compound  symmetry  case  method  compression modulus [GPa]
Mg2GdCu  I4/mmm  -  HSE06  46
NiMo5  Cmmm  -  EAM (force field)  213
ordered CsZnSb0.5P0.5  P-6m2  -  SevenNet-0 (machine-learned potential)  22
Pd8Sn2Bi  C2/m  -  SevenNet-0 (machine-learned potential)  118
La2Pt5Si2  P4/mmm  -  r2SCAN  139
Pt3Cu7  Cm  -  EAM (force field)  144
CaIn2Pb  P4/mmm  -  PET-MAD-S 1.6 (machine-learned potential)  40
AuNi2IO6  R3  using the AgNi2IO6 cell parameters  PET-OMat-S (machine-learned potential)  121